{"formula": "ordered Sn0.5Ge0.1Si0.4", "sg": "Imm2", "xc": "LDA", "remark": "doubtful: the gap is so narrow that the bands may be inverted", "me* [m0]": 0.12}
{"formula": "VS2", "sg": "P-3m1", "xc": "r²SCAN+rVV10", "DOS(EF) [states/eV per atom]": 0.790, "mean Fermi velocity ⟨vF⟩ [10⁵ m/s]": 3.068}
{"formula": "Zr2CoRuNi2Si4", "sg": "C222", "xc": "r2SCAN", "DOS near EF (about ±0.2 eV) [states/eV per atom]": 0.396, "spin polarisation in the vicinity of the Fermi level [%]": -2.92, "largest local spin magnetic moment μ_spin [Bohr magnetons]": 0.922}
{"formula": "ordered Nb0.5Ta0.5", "sg": "Cmmm", "case": "fixed NbW cell", "measured": "unstrained Nb0.5Ta0.5 (alloy, Im-3m): Debye temperature = 261 K", "xc": "PBE", "speed of sound (shear waves, polycrystal) [km/s]": 2.162, "ΘD (elastic) [K]": 282.8}
{"formula": "ice XI (dihydrogen monoxide)", "measured": "H2O (ice, P63/mmc): optical gap = 7.4 eV (ultraviolet absorption edge)", "xc": "HSE06@PBE", "calculated electronic band gap [eV]": 7.44}
{"formula": "ordered Cd0.25Hg0.75S0.25Te0.75", "sg": "Pmm2", "case": "+2.25% [100] uniaxial strain", "xc": "r2SCAN", "lowest zone-centre optic mode frequency (negative when imaginary) [cm-1]": 13.29}
{"formula": "Pb2NbTiO6", "sg": "I4mm", "xc": "PBEsol", "DOS near EF (about ±0.2 eV) [states/eV per atom]": 0.258}
{"formula": "PbCdTe2", "sg": "R-3m", "xc": "PET-OMAD-S (machine-learned potential)", "lowest zone-centre optic mode frequency (negative when imaginary) [cm-1]": 55.98}